Compound & Symmetry & Method & Result \\
\hline
tetragonal AlKTe₂ & No. 84 & SevenNet-l3i5+D3(BJ) (machine-learned potential) & lowest optical phonon frequency at Γ (imaginary shown as negative) 37.72 cm^-1 \\
cubic GaCo₃C & No. 221 & PBEsol & lowest optical phonon frequency at Γ (imaginary shown as negative) 165.4 cm^-1 \\
orthorhombic GaInYN₃ & No. 44 & PET-OMat-S (machine-learned potential) & lowest optical phonon frequency at Γ (imaginary shown as negative) -193.2 cm^-1 \\
orthorhombic Pd₄Pt₂Cu₂Mn & No. 44 & PET-OMat-S (machine-learned potential) & lowest optical phonon frequency at Γ (imaginary shown as negative) 83.89 cm^-1 \\
orthorhombic CuV₂ & No. 69 & WC & lowest optical phonon frequency at Γ (imaginary shown as negative) 120.7 cm^-1 \\
Na3SbO4 & I-43m & PBEsol & lowest optical phonon frequency at Γ (imaginary shown as negative) -57.21 cm^-1; ε∞ (isotropic average) 3.303; orientationally averaged refractive index in the long-wavelength limit 1.817; birefringence n∥ − n⊥ relative to the optic axis 0.000 \\
monoclinic Pb₂SrBaTe₄ & No. 10 & PET-MAD-S 1.6 (machine-learned potential) & lowest optical phonon frequency at Γ (imaginary shown as negative) 34.25 cm^-1 \\
TaV7 & I4/mmm & r²SCAN & lowest optical phonon frequency at Γ (imaginary shown as negative) 118.8 cm^-1 \\
orthorhombic Cd₂Mg₂S₃Se & No. 35 & MACE-MPA-0 (machine-learned potential) & lowest optical phonon frequency at Γ (imaginary shown as negative) 48.17 cm^-1 \\
monoclinic Al₂Ga₄P₃As₃ & No. 6 & PET-OMat-S (machine-learned potential) & lowest optical phonon frequency at Γ (imaginary shown as negative) 57.30 cm^-1 \\
monoclinic Al₂In₄NP₅ & No. 6 & MACE-MPA-0 (machine-learned potential) & lowest optical phonon frequency at Γ (imaginary shown as negative) 55.69 cm^-1 \\
tetragonal SnMgTe₂ & No. 129 & PET-OMAD-S (machine-learned potential) & lowest optical phonon frequency at Γ (imaginary shown as negative) 19.83 cm^-1 \\